First-principles data

## Si(100)-(2×1)-H phase with all dimers doubly occupied as H–Si–Si–H, band of the symmetric C-H stretch of CH2 bonded to two C (mixed with the symmetric C-H stretch of CH2 bonded to C and Si; one mode per cell) at the reacting site after the step Si-H* + Si(nPr)Cl3 → Si-Si(nPr)Cl2* + HCl, 1.2 nm² cell
r2SCAN+rVV10 results
remark: not checked against measurements; this method's intensities are noisy on Si and Ge, and weak ones by twofold or more; the product may have lower forms
integrated IR absorption intensity per cell, polarised along the surface normal: 3.9 km/mol